K2BaMnV2O8 (P-3m1) was studied in r²SCAN+U, where its magnetic moment equals 0.36 μB/atom. YCoNiP2 (yttrium cobalt nickel phosphide) (I-4m2) was studied in DFT-r2SCAN, where its magnetic moment equals 0.00 μB/atom. CuOsCl6 (C2/m) was studied in r²SCAN+rVV10, where its magnetic moment equals 0.00 μB/atom. Within DFT-r2SCAN, Ni11In5 (P2/m) is found to have a magnetic moment of 0.00 μB/atom. La3YMg2 (P2/m) was studied in DFT-r2SCAN, where its magnetic moment equals 0.00 μB/atom. UNTe (P4/nmm) was studied in DFT-r2SCAN, where its magnetic moment equals 0.33 μB/atom. Ti6AgSb2 (titanium silver antimonide) (P-62m) was studied in DFT-r2SCAN, where its magnetic moment equals 0.00 μB/atom. Within r²SCAN+U+rVV10, KMoH2Cl8 (P-1) is found to have a magnetic moment of 0.08 μB/atom. NiMn5O12 (nickel manganese oxide) (C2/m) was studied in r²SCAN+U+rVV10, where its magnetic moment equals 0.83 μB/atom. Within DFT-r2SCAN, the Mg-Fe-Ga compound Mg2FeGa3 (Cmcm) is found to have a magnetic moment of 0.34 μB/atom. Within DFT-r2SCAN, CaPd3Rh4O12 (Im-3) is found to have a magnetic moment of 0.11 μB/atom. HgPuO4 (mercury plutonium oxide) (P21/c) was studied in DFT-r2SCAN, where its magnetic moment equals 0.33 μB/atom. Within DFT-r2SCAN, K3Tl3RuO8 (potassium thallium ruthenium oxide) (C2/m) is found to have a magnetic moment of 0.00 μB/atom. Ca2NiTe4O10Cl2 (P-1) was studied in r²SCAN+U, where its magnetic moment equals 0.11 μB/atom. Within r²SCAN+rVV10, VP2Se6 (R3) is found to have a magnetic moment of 0.00 μB/atom. Within DFT-r2SCAN, La2CeNiPt2Sn3 (Amm2) is found to have a magnetic moment of 0.00 μB/atom. Within r²SCAN+U, La2NiRhO6 (lanthanum nickel rhodium oxide) (C2/m) is found to have a magnetic moment of 0.30 μB/atom. Within DFT-r2SCAN, the Ti-Cu-Ga compound Ti3CuGa3 (C2/m) is found to have a magnetic moment of 0.00 μB/atom. FrV2Cl8 (francium vanadium chloride) (C2/m) was studied in r²SCAN+U+rVV10, where its magnetic moment equals 0.27 μB/atom. AgNpBr5 (silver neptunium bromide) (C2/c) was studied in r²SCAN+rVV10, where its magnetic moment equals 0.00 μB/atom. Within DFT-r2SCAN, RbRa4F10 (rubidium radium fluoride) (I4/mmm) is found to have a magnetic moment of 0.07 μB/atom. CoTe (cobalt telluride) (P4/nmm) was studied in r²SCAN+rVV10, where its magnetic moment equals 0.00 μB/atom. Within r²SCAN+rVV10, the Ba-Ni-Rh compound Ba8NiRh2 (C2/m) is found to have a magnetic moment of 0.04 μB/atom. Ba4Co6F19 (barium cobalt fluoride) (C2) was studied in r²SCAN+U, where its magnetic moment equals 0.03 μB/atom.